Calculated properties

GGA-PBEsol gives Sc₂InTe (#166) a lowest q = 0 optical phonon frequency ν_opt (minus sign if imaginary) of 102.7 1/cm.
r2SCAN meta-GGA gives ZrNi₂Sn (#194) (fixed ZrNi₂Ge cell) an average nearest-neighbor distance ⟨d_NN⟩ of 2.499 Å and an average Sn-site bond length (6 nearest neighbors) of 2.450 Å.
MACE-MPA-0 (machine-learned potential) predicts that CdHgMn2S4 (I-42m) has a ΔE_f of -0.49 eV/atom.
r2SCAN+D3(BJ) gives C₁₀H₈BF₂N₂ (#2) (remark: without LO-TO splitting) a highest-frequency Γ mode without LO–TO splitting of 3219 1/cm.
PET-OMat-S (machine-learned potential) gives Pd₂Li₁₃ (#2) a lowest q = 0 optical phonon frequency ν_opt (minus sign if imaginary) of 51.11 1/cm.
r2SCAN+D3(BJ) predicts that C₄H₄N₈ (#14) (2 GPa) has a d_max from N to its first coordination shell of 1.368 Å and a ΔV/V of -9.748 %.
GGA-PBEsol gives PbHfSe₃ (#221) a longitudinal sound velocity v_l (polycrystalline) of 3.699 km/s, a shear sound speed (polycrystalline) of 1.802 km/s and a Debye temperature from elastic constants of 201.1 K.
GGA-PBEsol gives K5CuAs2 (R-3m) a lowest q = 0 optical phonon frequency ν_opt (minus sign if imaginary) of 49.96 1/cm.
PET-OMAD-S (machine-learned potential) predicts that Na₂MgSnSSe₃ (#8) has a polycrystalline shear modulus in the Voigt-Reuss-Hill approximation of 5.74 GPa, an aggregate Young's modulus Y (VRH) of 16.18 GPa, a ν_H of 0.408, a longitudinal sound velocity v_l (polycrystalline) of 3.343 km/s, a shear sound speed (polycrystalline) of 1.315 km/s and a Debye temperature from elastic constants of 145.1 K.
MACE-MPA-0 (machine-learned potential) gives Nb₂MoCo₆Al₃ (#123) a B_0 of 214 GPa.
HSE06 hybrid DFT predicts that Sr2SnO4 (P42/ncm) (+0.5% uniaxial strain along [001]) has a strong-absorption onset (α = 10 μm⁻¹) of 5.658 eV, a R(589 nm) of 8.677 %, an index of refraction at 589 nm of 1.835, an imaginary refractive index (589 nm) of 0.000, an index of refraction at 193 nm of 2.179 and an imaginary refractive index (193 nm) of 0.230.
PBE0@PBE gives WTeO₆ (#191) (under biaxial strain of -1.2% in the (11-20) plane) a calculated energy gap of 2.87 eV.